Calculated properties

ZnMn2F6 [P42/mnm] by r²SCAN+U => electron effective mass m* 0.51 m_e
Tl2Sm2NpS6 [C2/m] by r²SCAN+rVV10 => enthalpy of formation -1.72 eV/atom
mercury monobromide (HgBr) [I4/mmm, No. 139] by r²SCAN+rVV10 => Hg 5d electron count per atom (filled states) 9.9, occupied Hg 5d band center relative to the valence band maximum -5.57 eV, Br 4p electron count per atom (filled states) 5.6, occupied Br 4p band center relative to the valence band maximum -1.95 eV
Na3LiTeO5 [P-1, No. 2] by r2SCAN => G 43.3 GPa, tensile modulus 106 GPa, negative ratio of transverse to axial strain 0.23, crystallographic density D_x 4.03 g/cm3, B 58.1 GPa, universal anisotropy 1.5
InVO2 [C2/m, No. 12] by r²SCAN+U => plasma frequency 1.67 eV, r.m.s. Fermi speed 5.29 ×10⁵ m/s, figure of merit ρ_0λ 109 ×10⁻¹⁶ Ω m², lowest Drude plasma frequency 0.49 eV, maximum plasma frequency 2.29 eV, resistivity–mean free path product along the best axis 57.9 ×10⁻¹⁶ Ω m²
Ag3VSe2S2 [Cmm2, No. 35] by r²SCAN+rVV10 shifted to the HSE06 gap => long-wavelength limit of the optical refractive index n_∞ 2.53, electronic part of the relative permittivity (ε_el) 6.38, refractive index at a wavelength of 589 nm 3.17, birefringence Δn at long wavelengths 0.013, optical birefringence at 589 nm 0.020, direct-transition absorption onset at α = 1 × 10⁴ cm⁻¹ 2.05 eV
Nb4Ru [C2/m, No. 12] by r2SCAN => interband ε_2 at 3 eV 18, interband ε_2 at 5 eV 16
Mo2RuSi [Immm, No. 71] by r2SCAN => volume 14.0 A^3/atom